Simulation summary

With PBEsol, we obtain for chalcopyrite CaGeN₂ a density of 4.49 g/cm³ and an energy above competing phases of -134 meV/atom.
Calculations on BaLaSe₂ (R3̄m) with r2SCAN yield a density of 5.65 g/cm³, an energy above competing phases of 31 meV/atom, a cohesive energy of 5.05 eV/atom and a states at Fermi level of 0.45 per eV per atom.
Calculations on CuNbO₄ (I4₁md) with r2SCAN yield a density of 5.66 g/cm³, an energy above competing phases of 99 meV/atom and a cohesive energy of 5.46 eV/atom.
Calculations on BaLa₉Al₂N₈ (P4mm) with r2SCAN yield a density of 6.05 g/cm³, an energy above competing phases of 20 meV/atom, a cohesive energy of 5.43 eV/atom and a states at Fermi level of 0.24 per eV per atom.
With r²SCAN+rVV10, we obtain for YZrGe2 (Pmn21) a density of 6.60 g/cm³, an energy above competing phases of 29 meV/atom, a cohesive energy of 5.54 eV/atom and a states at Fermi level of 0.42 per eV per atom.
Calculations on InAs₃O₆ (P1̄) with r2SCAN yield a density of 4.18 g/cm³, an energy above competing phases of 38 meV/atom and a cohesive energy of 4.18 eV/atom.
With r2SCAN, we obtain for Ta₂O₅ (Pnma) a density of 8.67 g/cm³, an energy above competing phases of 6 meV/atom and a cohesive energy of 7.39 eV/atom. Measurements on Ta2O5 (orthorhombic) find a density of 8.02 g/cm³ (theoretical density). Measurements on Ta2O5 (rhombic) find a cohesive energy of 7.1745 eV per atom (0 K).
Calculations on YGe₃ (Cmcm) with LDA yield a density of 6.54 g/cm³, an energy above competing phases of -2 meV/atom and a states at Fermi level of 0.30 per eV per atom.
Calculations on Zr₄AsN₃ (P6₃/mmc) with r2SCAN yield a density of 7.22 g/cm³, an energy above competing phases of 96 meV/atom, a cohesive energy of 6.70 eV/atom and a states at Fermi level of 0.19 per eV per atom.
With r²SCAN+rVV10, we obtain for V₁₉Te₁₆ (Pm) a density of 6.47 g/cm³, an energy above competing phases of 36 meV/atom, a cohesive energy of 4.37 eV/atom and a states at Fermi level of 0.14 per eV per atom.
With r2SCAN, we obtain for Mg₂Pt₁₃Ag₅ (R3̄m) a density of 16.61 g/cm³, an energy above competing phases of 27 meV/atom, a cohesive energy of 4.84 eV/atom and a states at Fermi level of 0.78 per eV per atom.
Calculations on TiNbO₃(PO₄) (P1) with r2SCAN yield a density of 4.12 g/cm³ and a cohesive energy of 6.28 eV/atom.
With PBEsol, we obtain for LiRh6In5 (C2/m) a density of 10.57 g/cm³, an energy above competing phases of -20 meV/atom and a states at Fermi level of 0.23 per eV per atom.
Calculations on CaIn₂As₂ (P6₃/mmc) with r2SCAN yield a density of 5.19 g/cm³, an energy above competing phases of -54 meV/atom and a cohesive energy of 3.31 eV/atom.
With PBEsol, we obtain for Fe₆Co₃Sn₇Ge₂ (P6/mmm) a density of 8.58 g/cm³ and a states at Fermi level of 0.73 per eV per atom.
Calculations on Au₂NiAl (P4mm) with r2SCAN yield a density of 13.53 g/cm³, an energy above competing phases of 62 meV/atom, a cohesive energy of 4.05 eV/atom and a states at Fermi level of 0.34 per eV per atom.